{"compound": "2Ha-tantalum diselenide", "method": "PBEsol+SOC", "density of states within about 0.4 eV of the Fermi level [states/eV per atom]": 0.632}
{"compound": "ZrFe₄P₂", "space_group": "P4₂/mnm", "system": "neutral P monovacancy (V_P), 28-atom cell", "method": "HSE06", "density of states within about 0.4 eV of the Fermi level [states/eV per atom]": 0.339, "spin polarisation near the Fermi level [%]": -22.35, "net spin moment of the cell [μB]": 42.38, "largest spin moment on one atom [μB]": 3.066}
{"compound": "Ta₃W₃Mo", "space_group": "Cm", "system": "Re incorporated on the W sublattice (Re_W) (site 1 of 3), 1 in 12", "method": "r2SCAN", "density of states within about 0.4 eV of the Fermi level [states/eV per atom]": 0.579}
{"compound": "Cu3GeO4", "space_group": "Pmn21", "method": "PBEsol", "density of states within about 0.4 eV of the Fermi level [states/eV per atom]": 0.540, "spin polarisation near the Fermi level [%]": -34.52, "largest spin moment on one atom [μB]": 0.264}
{"compound": "Rh3CuGa4", "space_group": "C2/m", "method": "r2SCAN+rVV10", "density of states within about 0.4 eV of the Fermi level [states/eV per atom]": 0.301}
{"compound": "MgGa8", "space_group": "I4/mmm", "method": "WC", "density of states within about 0.4 eV of the Fermi level [states/eV per atom]": 0.389}
{"compound": "Ti₂SnN", "space_group": "P6₃/mmc", "system": "neutral Ti monovacancy (V_Ti), 32-atom cell", "method": "PBEsol", "density of states within about 0.4 eV of the Fermi level [states/eV per atom]": 0.619}
{"compound": "alpha-iron disilicide", "method": "HSE06", "density of states within about 0.4 eV of the Fermi level [states/eV per atom]": 0.274}
{"compound": "CsCl-type MgTb", "system": "Mn incorporated on the Mg sublattice (Mn_Mg), 25% Mn", "method": "HSEsol", "remark": "doubtful: the cells may be in different spin or electronic states, so their differences needn't come from the stated change", "density of states within about 0.4 eV of the Fermi level [states/eV per atom]": 0.706, "spin polarisation near the Fermi level [%]": 5.12, "net spin moment of the cell [μB]": 31.46, "largest spin moment on one atom [μB]": 6.282}
{"compound": "Ta₃W₂", "space_group": "I4/mmm", "system": "neutral H in an interstitial position (Hᵢ), 25-atom cell", "method": "HSE06", "density of states within about 0.4 eV of the Fermi level [states/eV per atom]": 0.692}
{"compound": "NaCl-type aluminum arsenide", "method": "r2SCAN", "density of states within about 0.4 eV of the Fermi level [states/eV per atom]": 0.354}
{"compound": "Sc₁₀Ga₃Sb₃", "space_group": "P6̄2m", "system": "neutral Ga on the Sb site (Ga_Sb), 32-atom cell", "method": "HSE06", "density of states within about 0.4 eV of the Fermi level [states/eV per atom]": 0.469}
{"compound": "CaAuAl", "space_group": "P4/nmm", "system": "Sn incorporated on the Al sublattice (Sn_Al), 1 in 8", "method": "LDA", "density of states within about 0.4 eV of the Fermi level [states/eV per atom]": 0.451}
{"compound": "Fe5Pb", "space_group": "P2/m", "method": "SOGGA", "density of states within about 0.4 eV of the Fermi level [states/eV per atom]": 0.879, "spin polarisation near the Fermi level [%]": -18.66, "largest spin moment on one atom [μB]": 2.555}
{"compound": "NpIr₂Si₂", "space_group": "P4/nmm", "system": "neutral Ir monovacancy (V_Ir) (5-fold site), 40-atom cell", "method": "r2SCAN", "remark": "not the ground state", "density of states within about 0.4 eV of the Fermi level [states/eV per atom]": 0.712, "spin polarisation near the Fermi level [%]": 39.49, "net spin moment of the cell [μB]": 29.92, "largest spin moment on one atom [μB]": 3.670}
{"compound": "Ca₂Zn₃", "space_group": "Immm", "system": "Al incorporated on the Zn sublattice (Al_Zn) (site 1 of 2), 16.7% Al", "method": "PBEsol", "density of states within about 0.4 eV of the Fermi level [states/eV per atom]": 0.508}